With r2SCAN+rVV10, we obtain for the reaction P=O + HF → P(F)-OH of one molecule with one P=O bond in borophosphosilicate glass with three B and two P to 14 Si (modelled as Si28B6P4O75) (at one 1.45 Å bond picked as typical, with the attacked P bonded to O at 1.45, O at 1.54, O at 1.57 and O at 1.60 Å, and the double bond's O to 1 P) (remark: this method missed its lab check on reaction energies; the glass is a bond-switching model) a Gibbs energy of reaction ΔrG (25 °C, all partial pressures 1 bar) of 0.33 eV, a Gibbs energy of reaction ΔrG (400 °C, all partial pressures 1 bar) of 0.92 eV and a Gibbs energy of reaction ΔrG (900 °C, all partial pressures 1 bar) of 1.68 eV.